GFN1-xTB (tight binding) gives SiGe (P-3m1, #164) (+1.2% uniaxial strain parallel to [0001]) an E_strain of 1.401 meV/atom and a stress along the uniaxial loading direction (positive for tension) of 1.599 GPa.
PBE+D3(BJ) predicts that CuAu-I AlGaAs₂ (-3.6% [001] uniaxial strain, lateral dimensions fixed) has an E_strain of 10.16 meV/atom and a stress along the uniaxial loading direction (positive for tension) of -3.976 GPa.
PBEsol+D3 predicts that H₂CdO₂ (P-3m1, #164) (+2% (0001) biaxial strain) has an E_strain of 3.564 meV/atom and a direction-averaged in-plane stress σip (positive for tension) of 3.069 GPa.
WC predicts that antifluorite potassium telluride (+1% uniaxial strain parallel to [001]) has an E_strain of 0.277 meV/atom and a stress along the uniaxial loading direction (positive for tension) of 0.197 GPa.
r2SCAN predicts that indium monotelluride-II (-1% (111) biaxial strain) (remark: doubtful) has an E_strain of 1.275 meV/atom.
PBEsol predicts that MgO (magnesium oxide) (+2% (111) biaxial strain) has an E_strain of 8.419 meV/atom and a direction-averaged in-plane stress σip (positive for tension) of 7.302 GPa.
r2SCAN+SOC predicts that WC-type zirconium monotelluride (-1.2% uniaxial strain parallel to [0001]) has an E_strain of 1.461 meV/atom and a stress along the uniaxial loading direction (positive for tension) of -1.629 GPa.
PET-OMAD-S (machine-learned potential) predicts that AlN (aluminum nitride) (-2% (0001) biaxial strain) has an E_strain of 12.39 meV/atom and a direction-averaged in-plane stress σip (positive for tension) of -9.721 GPa.
Tersoff (force field) predicts that Ge₃Si (P3m1, #156) (-1.5% (0001) biaxial strain) has an E_strain of 6.100 meV/atom and a direction-averaged in-plane stress σip (positive for tension) of -3.035 GPa.
PET-MAD-S 1.6 (machine-learned potential) predicts that GaBP₂ (P-4m2, #115) (-1.5% (001) biaxial strain) has an E_strain of 5.089 meV/atom and a direction-averaged in-plane stress σip (positive for tension) of -3.561 GPa.
PBEsol predicts that Nb (niobium) (+1.5% (001) biaxial strain) (remark: doubtful) has an E_strain of 5.891 meV/atom.
optB88-vdW predicts that graphite (C) (P63/mmc) (+1.2% biaxial strain in the (0001) plane) has an E_strain of 9.289 meV/atom and a direction-averaged in-plane stress σip (positive for tension) of 13.91 GPa.
SevenNet-l3i5 (machine-learned potential) predicts that B2 cobalt aluminide (Pm-3m, #221) (+0.75% uniaxial strain parallel to [110]) has an E_strain of 0.479 meV/atom and a stress along the uniaxial loading direction (positive for tension) of 1.755 GPa.
PET-OMat-S (machine-learned potential) predicts that GaScN₂ (P3m1, #156) (+3% (0001) biaxial strain) has an E_strain of 14.91 meV/atom and a direction-averaged in-plane stress σip (positive for tension) of 5.618 GPa.
GFN1-xTB (tight binding) gives Al₂PAs (P-4m2, #115) (+4.5% (001) biaxial strain) an E_strain of 22.01 meV/atom and a direction-averaged in-plane stress σip (positive for tension) of 3.401 GPa.
PBEsol gives AlIn₂N₃ (I-4m2, #119) (+3.6% uniaxial strain parallel to [001]) an E_strain of 5.961 meV/atom and a stress along the uniaxial loading direction (positive for tension) of 4.187 GPa.